Formula & System & Functional & Result \\
\hline
entrance complex for the HfCl$_{3}$ + GeH$_{3}$Cl abstraction channel of the gas-phase HfCl$_{4}$ + GeH$_{3}$ reaction & spin doublet & ωB97X-D3(BJ) & distance between the Hf and Cl atoms whose bond is broken in the reaction 2.33 Å; Mayer bond order (MBO) of the Hf–Cl bond cleaved during the reaction 1.10; separation of the germanium and chlorine atoms between which the reaction forms a bond 3.37 Å; bond order (Mayer) of the Ge–Cl bond formed on going from reactants to products 0.04 \\
gaseous HfCl3(hmds)⁺ & doublet, cation of: (bis(trimethylsilyl)amido)trichlorohafnium & ωB97X-D3(BJ) & center-to-ligand Hf-Cl separation 2.299 Å; d(Hf–N) 2.151 Å; θ$_{min}$(Cl–Hf–Cl) 107 degrees; largest Cl–Hf–Cl bond angle 118 degrees; smallest ∠(Cl–Hf–N) 106 degrees; largest Cl–Hf–N bond angle 110 degrees \\